LAK on r²SCAN geometries run on am-InGaZnO₄, O atom (neighbours Zn at 1.97 Å (which has 5 O), Zn at 2.00 Å (4 O), In at 2.12 Å (5 O), Ga at 2.18 Å (5 O); 3.47 Å from the defect) at an O vacancy (charge +1; the missing O was bonded to 2 In, 1 Ga and 1 Zn; nearest metals Zn at 2.2 Å, In at 2.3 Å, In at 2.3 Å, Ga at 2.5 Å and Zn at 3.3 Å) (remark: a learned potential made the glass; the structure isn't a minimum in HSE06; it may ionize in a larger cell; this form is never the stable one in HSE06) finished: Ns↑ − Ns↓ in the atom's PAW sphere = 0.007 electrons, p contribution to the atom's net spin in its projector augmented-wave (PAW) sphere = 0.055 electrons